* pristine InP(110), In atom (in C2H6In; bonded to 2 C, and to P and In of the surface) of reacted InMe3 (split into C2H6In (on In and P) and CH3 (on P)), coverage 0.68 per nm²: PBEsol ΔSCF on r²SCAN+rVV10 geometries (remark: its lab check passed, but had no case like this; its calibration, in a metal, may not carry over; other products may be lower) core-level In 3d5/2 binding energy (from the vacuum level of the adsorbate-free surface, calibrated to one measured line) 448.48 eV
* pristine InAs(110), surface In atom (bonded to 3 As, and to S of the adsorbate; 0.2 Å below the adsorbate-free surface's top heavy atom) beside the adsorbed product of the step H2S → SH* + H* (H2S dissociates at a bond to H), coverage 0.64 per nm²: HSE06 ΔSCF on r²SCAN+rVV10 geometries (remark: its lab check passed, but had no case like this; its calibration, in a metal, may not carry over; the product may have lower forms) core-level In 3d5/2 binding energy (from the vacuum level of the adsorbate-free surface, calibrated to one measured line) 448.93 eV
* clean bixbyite In2O3(111) surface, surface In atom (bonded to 5 O, and to O of the adsorbate; 1.1 Å below the adsorbate-free surface's top heavy atom) beside intact adsorbed MoO2Cl2, coverage 0.56 per nm²: PBEsol ΔSCF on r²SCAN+rVV10 geometries (remark: its lab check passed, but had no case like this; its calibration, in a metal, may not carry over; at best metastable, as a reacted form is lower) core-level In 3d5/2 binding energy (from the vacuum level of the adsorbate-free surface, calibrated to one measured line) 449.78 eV
* hydroxyl-covered wurtzite-type ZnO(0001) bearing 5.6 bridge-bonded OH groups per square nanometer, In atom (in C4H10In; bonded to 2 C, and to 2 O of the surface) of the adsorbed product of the step O-H* + InEt3 → O-InEt2* + C2H6, coverage 0.92 per nm²: PBEsol ΔSCF on r²SCAN+rVV10 geometries (remark: its lab check passed, but had no case like this; the slab has an unscreened polarization field; the slab's own field lowers the top's lines by roughly 0.2 eV against the substrate's; its calibration, in a metal, may not carry over; the product may have lower forms) core-level In 3d5/2 binding energy (from the vacuum level of the adsorbate-free surface, calibrated to one measured line) 447.27 eV
* clean Pt(111) surface, In atom (in CH3In; bonded to C, and to 3 Pt of the surface) of reacted InMe3 (split into CH3In (on Pt) and 2 × CH3 (on Pt)), coverage 0.94 per nm²: RPBE ΔSCF on r²SCAN+rVV10 geometries (remark: its lab check passed, but had no case like this; its calibration, in a metal, may not carry over; other products may be lower) core-level In 3d5/2 binding energy (from the Fermi level, calibrated to one measured line) 443.90 eV